DFT results

According to r2SCAN-L, a Zn-for-Tl substitution (Zn_Tl) in YbPdTl intermetallic [P31m, #157] (1 in every 9 substituted) (remark: doubtful: it includes the strain energy of another functional's geometry) has a substitutional energy of -0.14 eV.
According to PBEsol, Ru₂Ni₃Al₅ intermetallic [Cmmm, #65] has a DOS within ~0.4 eV of E_F of 0.442 states/eV per atom.
According to PBEsol, the (110) face of Hf₂TaRu intermetallic [P4/mmm, #123] (slab thickness = 9.1 Å) has a WF of 4.27 eV.
At the r2SCAN level, a neutral F vacancy (V_F) (site 2 of 3) in CsSc₂F₇ (cesium scandium fluoride) [Cmmm, #65] (simulation box of 30 atoms) shows a cell spin magnetic moment of 1 Bohr magnetons and a largest single-site spin moment (m_max) of 0.133 Bohr magnetons.
At the r2SCAN level, SnCa₆SiO₂ [Fm-3m, #225] shows an alloy formation enthalpy from the Imma parent compounds Ca₃SiO and Ca₃SnO of 6.834 meV atom⁻¹.
According to r2SCAN, a Hg-for-Zn substitution (Hg_Zn) in ZrCo₂Zn intermetallic [P4/mmm, #123] (1 in every 8 substituted) has an a of 4.045 Å, a c lattice constant of 3.308 Å, an average distance from the dopant site to its 12 nearest neighbors of 2.747 Å and a relative variation of the volume per atom of 1.456 %.
According to r2SCAN+rVV10, a neutral O vacancy (4-fold site) in TiBi2FeO6 [R3] (30-atom cell, from the pure elements) (remark: doubtful: it includes the strain energy of another functional's geometry) has a defect formation energy of 4.18 eV.
According to PBEsol, Ti₂Ta₂AlC₃ (titanium tantalum aluminum carbide) [P3m1, #156] has a DOS within ~0.4 eV of E_F of 0.283 states/eV per atom, a G_VRH of 159.9 GPa, an E_VRH of 384.3 GPa, an elastic modulus C11 of 442.9 GPa, an elastic modulus C12 of 112.1 GPa and an elastic modulus C13 of 116.2 GPa.